Calculations on the Heusler GdAu2In (110) surface (9.8 Å thick film) with DFT-r2SCAN yield a density of states within about 0.2 eV of the Fermi level of 0.568 states/eV per atom, a spin polarisation near the Fermi level of -2.27 % and a largest spin moment on one atom of 6.850 μB.